| formula | space group | case | functional | remark | result |
|---|---|---|---|---|---|
| Nb | Im-3m | free-standing 1.17 nm thick (110) film, 5 atomic layers, with 6.4 O atoms/nm² adsorbed in an ordered layer on the top face | RPBE on rescaled r2SCAN geometries | not checked against measurements | adsorption energy per O atom relative to ½ O2 (negative = bound, no ZPE) -4.12 eV |
| Cu in fcc Al (at the Σ3 (111)[1-10] coherent twin STGB) | - | on Al sites, solute coverage 7.24 atoms/nm² | PBEsol + Landauer transport | the same calculation in r2SCAN missed its lab check on pure metals' clean boundaries; the solute hardly binds there; the solute's site lies off the boundary plane; may not be converged | Δγ_GB (specific resistance change from the clean GB) 0.1 fΩ m²; specific resistance 0.231 fΩ m²; mean probability of electron backscattering at the interface 25.4 %; Landauer conductance per unit area 1.097 ×10¹⁵ S/m² |
| elementary step SiH2CH2CHCH2* → CH2CHCH2* + SiH2* over (Ni,Si)-terminated NiSi(010) indexed with b < a < c | - | - | harmonic transition-state theory on rev-vdW-DF2 | this method missed its lab check on barriers | log10 k_fwd (s⁻¹) at 200 °C 3.6; log10 k_fwd (s⁻¹) at 300 °C 5.3; log10 k_fwd (s⁻¹) at 400 °C 6.5; log10 of the reverse rate constant in s⁻¹ at 300 °C, per site at unit coverages 4.6 |
| unsaturated Ga bond with As_2O back-bonds near the interface of Al2O3 on cation-terminated In0.5Ga0.5As(001) | - | 0.5 Å into the In0.5Ga0.5As from interface 1, the upper cation-terminated (001) face of In0.5Ga0.5As against Al2O3, total charge 0, reaction: among the atoms of Ga• + HCl, a step that breaks As-In, In-O, O-Al and Cl-H and forms In-O, In-Cl, Ga-H and Al-O | RPBE | one path at one site in one model; a more direct path may be much lower; an end point may not be fully relaxed; not checked against measurements | energy at the top of the minimum-energy path relative to the unreacted neutral dangling bond and isolated HCl 0.80 eV |
| Ru(10-10) whose terrace holds 1.1 F atoms per nm² | - | etch step *RuO + *F → RuOF(g) (the Ru is an adatom, and takes F from the terrace), surface unit cell of 0.92 nm² | RPBE//r2SCAN+rVV10 | not checked against measurements; its electronic state is in doubt; r2SCAN+rVV10's magnetism here may be an artefact; the product is barely a minimum | barrier for the reverse step, starting from the adsorbed products -0.04 eV |
| In substituting for Hf near the a-HfO2/a-In2O3 interface | - | distance to interface 1 = 0.4 Å, in a-HfO2, O coordination number 6 | TASK | one site in one model; a metastable level in HSE06; involves a charge at which the stack's own anions bond to each other; the same calculation in HSE06 missed its lab check | E(+1/0) − E_V, with E_V of amorphous In2O3 0.70 eV |
| F_O in amorphous In-Ga-Zn-O (In:Ga:Zn = 1:3:6) | - | O site whose first shell was Zn (1.92, 1.97 Å), Ga (2.03 Å) and In (2.23 Å), electron chemical potential at the CBM, atomic chemical potentials set by ½F2 and ½O2 | HSE06 (relaxed in HSE06) | a learned potential made the glass; not checked against measurements; one site in one model; a lower form of another sort isn't counted | E_form, charge state +1 -0.50 eV |
| α-Ga2O3 | - | F_i center, charge state -1, free-carrier scattering neglected, defect concentration 1 × 10²⁰ cm⁻³, directionally averaged | PBEsol (partly with r2SCAN force constants) + T-matrix and Boltzmann transport | the same calculation in r2SCAN missed its lab check on dopants that give free carriers; the defect's scattering is probably a little low | lattice thermal conductivity (T = 300 K, boundary mean free path Λ_b = 20 nm) 5.35 W/m·K; lattice thermal conductivity (T = 300 K, boundary mean free path Λ_b = 100 nm) 8.16 W/m·K; lattice thermal conductivity (T = 300 K, boundary mean free path Λ_b = 1000 nm) 12.0 W/m·K |
| porous organosilicate glass (SiCOH) with two methyl groups to three Si (modelled as Si27C18O45H54) | - | reaction Si-O + CH3OH → Si-OCH3 + H-O of one molecule with one Si-O bond, at one 1.63 Å bond picked for a low product, with the attacked Si bonded to 3 O and 1 C, and the leaving O to 2 Si at an angle of 138° to the bond | transition-state theory on r2SCAN+rVV10 | not checked against measurements; the glass is a bond-switching model; the highest of 2 saddles; a higher saddle may lie on the way; no tunnelling or back reaction | log10 of the pre-exponential factor in s⁻¹ at 25 °C, including the zero-point contribution 12.5; log10 of the first-order rate constant in s⁻¹ at 400 °C for a molecule adjacent to the bond 0.3; log10(r/s⁻¹) for the per-bond rate r at 400 °C and an equilibrium gas pressure of 1 bar -4.0; log10 of the pre-exponential factor in s⁻¹ at 400 °C, including the zero-point contribution 11.7; log10 of the first-order rate constant in s⁻¹ at 900 °C for a molecule adjacent to the bond 4.9; log10(r/s⁻¹) for the per-bond rate r at 900 °C and an equilibrium gas pressure of 1 bar -0.2 |
| amorphous In-Ga-Zn-O (In:Ga:Zn = 5:1:3) | - | Zn atom (bonded to 5 O; 3.98 Å from the defect) at an O vacancy (charge 0; the missing O was bonded to 2 In and 2 Zn; nearest metals Zn at 1.5 Å, In at 1.9 Å, In at 2.0 Å, Zn at 2.9 Å and Zn at 3.5 Å) | HSE06 on r2SCAN geometries | such values missed their lab check; a learned potential made the glass; the structure isn't a minimum in HSE06 | ⁶⁷Zn quadrupole coupling constant (C_Q) -16.9 MHz |
| amorphous In-Ga-Zn oxide (In:Ga:Zn = 3:2:1) | - | O atom (bonded to 3 In and 1 Zn at 2.09 to 2.32 Å), defect-free, quenched sample 4 | r2SCAN with semicore states | such values missed their lab check; a learned potential made the glass; the sign means little, as η is near 1 | C_Q(¹⁷O) 3.08 MHz |
| reaction Ni(tmeda)Cl2* → NiCl2* + tmeda* on Al/Ni-terminated NiAl(110) precovered with 5.5 C2H5 per nm² | - | 1.64 nm² cell, tmeda: tetramethylethylenediamine | rev-vdW-DF2 | this method missed its lab check on clean surfaces' barriers; the layer has a lower arrangement that the search missed; the search may have missed a lower arrangement of the layer; DFT didn't follow the whole path | energy barrier for the surface reaction from the adsorbed initial state 0.71 eV |
| Ge-I | - | Ag_Ge center, at the measured lattice, charge +1, atom: Ge with 1 Ag at 2.43 Å and 3 Ge at 2.44 Å, 2.4 Å from the defect | r2SCAN | the ground state's spin is unsure | net Bader charge on Ge in the ground state -0.01 e; defect-induced change in the Bader charge on germanium -0.01 e |
| m-ZrO2 | - | N_O-Cl_O, charge -1, spin 1/2, on the O site with 4 Zr at a mean 2.21 Å and the O site with 3 Zr at a mean 2.09 Å, about C1 symmetry, nucleus: O with 4 Zr at 2.10 to 2.31 Å, 2.1 Å from the atom with the most spin | HSE06 | - | ¹⁷O HFC principal value A_ii (lowest in magnitude) 6.89 MHz; intermediate-magnitude principal value of the ¹⁷O hyperfine tensor 9.62 MHz; oxygen-17 hyperfine interaction tensor eigenvalue farthest from zero -11.7 MHz; core correction A_1c to the ¹⁷O Fermi-contact hyperfine coupling 2.98 MHz |
| bixbyite In2O3 | Ia-3 | Mg on In's site next to a vacancy of In, on the In site with 6 O neighbours at a mean 2.18 Å and the In site with 6 O neighbours at a mean 2.19 Å, net spin 2 μB at charge 0 and 1 μB at charge -1 | HISS | - | offset ΔQ of the potential energy curve minima for charge states 0 and -1 4.63 amu^½ Å; max. atomic displacement, 0/-1 0.65 Å |
| the aqueous oxidation of the Si-Si bond of SiH(OH)-SiH2 in the ring SiH(OH)(SiH2)3 (a cluster model of amorphous silicon) by H2O2 | - | 3 further explicit waters, etchant at 1 mol/L, multistep oxidation | PBE0-D3(BJ)/SMD//B3LYP-D4 | this method missed its lab check | Gibbs free energy barrier at 25 °C (largest rise from the reactants or any preceding minimum) 65.7 kJ/mol; log10 of the Eyring rate constant per bond (s⁻¹) at 25 °C and 1 M etchant 1.3 |
| low quartz (SiO2) | - | S_O-Mg_Si, charge -1, spin 1/2, about C1 symmetry, nucleus: O with 2 Si at 1.61 Å, 3.45 Å from the atom with the most spin | r2SCAN on HSE06 geometries | in a test radical the isotropic part was over 25% off the all-electron value | a_iso(¹⁷O) -2.65 MHz; axial component of the ¹⁷O hyperfine tensor, (A∥ − A_iso)/2 -0.81 MHz |
| (Sc, V) co-doped monoclinic ZrO2 (P21/c) with 3.12% Sc and 3.12% V on the cation sites | - | 0 GPa, Zr30ScVO64 quasirandom supercell, single configuration | LDA | not checked against measurements | relative energy (polar Pca2_1 phase = 0) -38.0 meV per formula unit |
| wurtzite GaN | P63mc, No. 186 | Li_i-Li_Ga, charge +1, spin 1, about Cs symmetry, nucleus: Ga with 4 N at 1.92 to 1.94 Å, 1.94 Å from the atom with the most spin, mean of 2 alike | HSE06 | the isotropic part lacks core polarization | ⁶⁹Ga principal hyperfine coupling constant (smallest in magnitude) -51.0 MHz; ⁶⁹Ga principal hyperfine coupling constant (second largest in magnitude) -52.9 MHz; ⁶⁹Ga principal hyperfine coupling constant (largest in magnitude) -53.3 MHz |
| I adsorbed on clean Si(100)-p(2×2) with tilted dimers, 6.8 atoms/nm² | - | surface unit cell of 1.18 nm² | HSE06//r2SCAN+rVV10 | r2SCAN+rVV10 missed its lab check on level shifts | HOMO level of the slab's upper half relative to vacuum -5.81 eV; conduction band minimum of the slab's upper half relative to vacuum -4.21 eV |
| Si2N2O | Cmc21, No. 36 | F_O center, μ_tot(q = 0) = 1 μB, μ_tot(q = -1) = 0 μB, q = -1 in a metastable atomic configuration | DD-r2SCAN | one charge is never the lowest (negative U) | offset ΔQ of the potential energy curve minima for charge states 0 and -1 2.53 amu^½ Å; max. atomic displacement, 0/-1 0.40 Å |
| intermediate of the gas-phase ligand exchange MgCp2 + AlCl3 → MgCpCl + AlCpCl2 | - | singlet state, old and new bonds both present | ωB97X-D3(BJ) | - | entropy with respect to the infinitely separated reactants (298 K, 1 bar) -159.8 J/(mol K); r(Mg–Cl) for the extra bond linking the two reactants 2.52 Å; bond order (Mayer) of the additional Mg···Cl bonding interaction between the reactants 0.38; Hirshfeld partial charge summed over the first reactant's atoms 0.12 e |
| c-BN | - | Co_B center, charge 0, spin 1, about Cs symmetry, nucleus: N with 3 B at 1.51 to 1.55 Å and 1 Co at 1.77 Å, 1.77 Å from the atom with the most spin | HSE06 | the sign means little, as η is near 1 | ¹⁴N NQCC -0.64 MHz; EFG asymmetry parameter η 0.98 |
| adsorbate-free cubic-phase TaN(100) with structural distortion | - | W atom (bonded to 6 C) of intact adsorbed W(CO)6, θ = 0.65 nm⁻² | r2SCAN on r2SCAN+rVV10 geometries | the thin slab distorts; the surface is metastable, as it has a lower form; a lower magnetic state wasn't used | W Bader charge (ground state) 1.47 e; final-state partial charge on W from Bader analysis, including the charge of the core hole 1.13 e; adsorbate's uptake of Bader electrons in response to core ionisation (overstates the charge transfer) 0.90 |
| the aqueous cleavage of the Si-N bond of SiF3-NHSiF3 (a cluster model of silicon nitride) by HF2⁻ | - | 3 further explicit waters, etchant at 1 mol/L, associative path | ωB97M-V/C-PCM//B3LYP-D4 | this method missed its lab check | ΔG(TS4) vs. separated reactants (2 H transfers, 25 °C) -7.0 kJ/mol; G(TS5) − G(separated reactants) for H transfer at 25 °C -42.9 kJ/mol; relative free energy ΔG of the adduct IM5 at 25 °C (separated reactants taken as zero) -50.9 kJ/mol; Gibbs free energy of TS6 (Si-N bond cleavage) relative to the separated reactants at 25 °C -40.6 kJ/mol; ΔG of the product complex vs. separated reactants (25 °C) -92.1 kJ/mol |
| amorphous InGaZnO4 with no surface termination | - | recoil ejection of Ga from the surface, Ga sitting 1.28 Å below the top atom, 4-fold coordinated to substrate O, one run after a 14.85 eV kick straight out along the normal, lateral cell area 1.16 nm², 0 K | r2SCAN molecular dynamics | a learned potential made the glass | force on Ga at 77.22 fs (positive back toward the surface) 1.81 eV/Å; force on Ga at 94.13 fs (positive back toward the surface) 1.54 eV/Å; force on Ga at 109.13 fs (positive back toward the surface) 1.36 eV/Å; force on Ga at 130.13 fs (positive back toward the surface) 0.74 eV/Å |
| 3C-GaP | - | Be_Ga center, charge -1, atom: P with 1 Be at 2.21 Å and 3 Ga at 2.35 Å, 2.2 Å from the defect | r2SCAN | - | net Bader charge on P in the ground state -1.02 e; defect-induced change in the Bader charge on phosphorus -0.22 e |
| the second transition state in the aqueous cleavage of the Hf-O bond of Hf(OH)3-OHf(OH)3 (a cluster model of HfO2) by HF | - | 6 further explicit waters, etchant at 1 mol/L, a path on which the metal first binds the new group; at this point: Hf-O breaks | B3LYP-D4/C-PCM | - | Hf-O bond distance (bond to the leaving group) 2.962 Å; magnitude of the imaginary frequency ν‡ 78 cm⁻¹ |
| monoclinic (P21/c) Hf0.5Zr0.5O2 with Zn on 3.12% of the cation sites and compensating vacancies on 1.56% of the O sites | - | clamped to the polar phase's (111) plane at +2% biaxial strain, in its own lowest orientation, one quasi-random Zr16Hf15ZnO63 cell | PBEsol | not checked against measurements | mean strain-clamped static permittivity, electronic plus ionic 20.7; out-of-plane static dielectric constant (constant strain, long axis ~55° and twofold axis ~55° from the film normal, normal inside the obtuse angle) 21.7; direction-averaged optical permittivity 5.26; ε_min^S (static, smallest principal value) 17.5; intermediate principal static dielectric constant at constant strain 21.9; maximum principal static dielectric constant, strain-clamped 22.7 |
| polar orthorhombic (Pca21) HfO2 with Ca on 6.25% of the cation sites and compensating vacancies on 3.12% of the O sites | - | (001) film at 0% biaxial strain, one quasi-random Hf30Ca2O62 cell, uniform polarization reversal with oxygen crossing the cation planes, through Pbcm | HSE06 on r2SCAN+rVV10 geometries | - | calculated energy band gap (at the transition state) 4.95 eV |
| hydroxyl-covered (0001) face of alpha-Al2O3 with 15.3 bridged OH groups/nm² | - | band of the O-H stretch of OH bonded to two Al (one mode per cell) at the reacting site after the step O-H* + (O)2HfCl2* → (O)3HfCl* + HCl (earlier: HfCl4 binds at O-H and loses Cl as HCl, then the grafted group loses Cl as HCl to another O-H), 1.4 nm² supercell | r2SCAN+rVV10 | such values missed their lab check in r2SCAN+rVV10; the product may have lower forms | harmonic normal-mode frequency 3827 cm⁻¹; anharmonicity-corrected wavenumber (Morse model) 3641 cm⁻¹; harmonic band position after H → D exchange 2785 cm⁻¹ |
| ZrHfO4 | P-1, No. 2 | K_Hf center, alloy with ordered site occupancies, growth conditions best suited to forming the defect, μ_K − μ_K(elemental) = -2.19 eV, μ_Hf − μ_Hf(elemental) = -9.21 eV | r2SCAN with HSE06 band edges | not checked against measurements | defect formation energy of the +1 charge state for E_F at the valence band edge 4.83 eV; defect formation energy of the -1 charge state for E_F at the valence band edge 7.24 eV; defect formation energy of the -3 charge state for E_F at the valence band edge 10.29 eV; formation energy with the Fermi level at midgap 2.22 eV |